Calculated properties

Within r2SCAN meta-GGA, Sr₂Pd₃AlSi₄ (P4̄m2, tetragonal) is found to have a Sr-site Vzz of 2.98 ×10²¹ V/m², an EFG asymmetry (Sr) of 0.42, a size of the Sr NMR quadrupolar coupling CQ of 22.0 MHz, a Sr NQR frequency ν_NQR (highest line) of 3.62 MHz, an Al-site Vzz of -1.28 ×10²¹ V/m² and an EFG asymmetry (Al) of 0.00.